[rev-vdW-DF2] Mo(N(CH3)2)4 adsorbed on Mo(110) precovered with 3.4 C2H5 per nm², simulation cell of 1.75 nm² in the surface plane: shortest Mo_ads–Mo_surf distance = 2.65 Å, shortest adsorbate-to-substrate N–Mo bond distance = 2.19 Å, length of the longest Mo-N bond within the adsorbed species = 2.19 Å, length of the longest C-N bond within the adsorbed species = 1.48 Å
[rev-vdW-DF2] MoO2(HCl)(NH2)* on the Mo/N-terminated β-Mo2N(001) surface (remark: a bond is so stretched that an adsorbate may be little more than its pieces; some starts fell apart, so it may be short-lived): shortest Mo_ads–Mo_surf distance = 2.71 Å, shortest adsorbate-to-substrate N–Mo bond distance = 2.18 Å, shortest adsorbate-to-substrate O–Mo bond distance = 2.00 Å, r(Cl–H) within the adsorbate = 1.33 Å, r(Mo–N) within the adsorbate = 2.13 Å, length of the longest N-H bond within the adsorbed species = 1.03 Å